Computed values

crystal  case  functional  remark  ΔE_seg,FS from substitutional bulk Ru, minimum-energy site on either fracture surface, negative if bound [eV]
Cu solute at the (101̄2)[12̄10] symmetrical tilt grain boundary in hcp Ru  solute concentration at the boundary of 1 atom/0.69 nm²  r²SCAN  not checked against measurements  -1.29